Sc39N34 (space group #164), face: (1 0 15); DFT (r2SCAN); mean surface energy of the equilibrium shape 1.90 J/m²; flatness of the equilibrium shape 1.452; elongation of the equilibrium shape 1; formation energy of a 5 nm particle -1.816 eV per atom